DFT results

r2SCAN+rVV10 run on clean platinum (111) surface, reaction MoO2Cl2 → MoO2Cl* + Cl* at a full inhibitor layer of 3-hexyne (bound by hexyne → C6H9* + ½ H2; 3.0 per nm²), surface cell area 1.67 nm² (remark: an unconfirmed saddle) finished: reacting Mo–Cl bond distance at the saddle point = 3.42 Å, reacting Mo–Pt bond distance at the saddle point = 3.19 Å, reacting Cl–Pt bond distance at the saddle point = 2.68 Å
optB88-vdW on rev-vdW-DF2 geometries run on bare Mo(110) substrate, ordered monolayer of the thiol C12H10S (R-SH → RS* + ½ H2, R = biphenyl-4-yl), 2-molecule cell, 4.09 molecules/nm² (remark: this kind of calculation missed its lab check; such changes were mostly too negative; noisy by about 0.05 eV) finished: Φ_coated − Φ_uncoated = -1.52 eV
r2SCAN run on phosphorus at the (20-21)[1-210] symmetric tilt grain boundary in hcp ruthenium, solute at the Ru site with the most free volume, 1 atom per 0.72 nm² (remark: this method missed its lab check) finished: energy change on moving the solute from a substitutional site in bulk Ru to the segregation site = -0.40 eV
ωB97X-D3(BJ) run on gaseous IrI⁺, quartet, cation of: iridium monoiodide (remark: the ion may have a lower form) finished: d(Ir–I) = 2.370 Å
ωB97X-D3(BJ) run on gaseous Ru(MeCp)H⁺, doublet, cation of: hydrido(methylcyclopentadienyl)ruthenium finished: length of the shortest bond between central Ru and ligand C = 2.090 Å, max. central atom-ligand distance d(Ru-C) = 2.289 Å, distance from the ruthenium centre to a ligand hydrogen atom = 1.588 Å, H-Ru-MeCp angle = 114 degrees
transition-state theory on r2SCAN+rVV10 run on (110) face of tungsten with a half monolayer of atomic oxygen adsorbed in threefold hollow positions (2×1 periodicity), reaction MoF6 → MoF5* + F*, 1.13 nm² slab cell, gas phase at 10 Pa (remark: this method missed its lab check on sticking probabilities; includes a rearrangement of the surface) finished: Arrhenius activation energy referenced to the adsorbed state at 250 °C = 0.09 eV, log10 of the frequency factor for reaction of the adsorbed molecule in s⁻¹ at 250 °C = 12.7, log10 of the rate constant from the adsorbed state in s⁻¹ at 250 °C = 11.9, base-10 logarithm of the per-site forward rate in s⁻¹ at 250 °C, assuming no reverse reaction = 4.2
r2SCAN+rVV10 run on borophosphosilicate glass with three B and two P to 14 Si (modelled as Si28B6P4O75), reaction B-O + HCl → B-Cl + H-O of one molecule with one B-O bond, at one 1.36 Å bond picked as typical, with the attacked B bonded to 3 O, and the leaving O to 1 B and 1 Si at an angle of 137° to the bond, at the transition state (remark: the glass is a bond-switching model; the attacked bond doesn't fully break) finished: imaginary-mode wavenumber with the rest of the host held rigid = 593 cm-1, d(B–O) between the attacked and leaving atoms = 1.47 Å, r(B_attacked–Cl_molecule) = 2.65 Å, distance of the transferred hydrogen atom from the molecule's chlorine atom = 1.77 Å, separation between the departing oxygen and the hydrogen being transferred = 1.12 Å
RPBE//rev-vdW-DF2 run on the reaction (CH3)3CN* → CH3C(CH3)N* + CH3* on Si-terminated hexagonal MoSi2(10-11) (remark: not checked against measurements) finished: reaction energy with each species adsorbed separately = -0.47 eV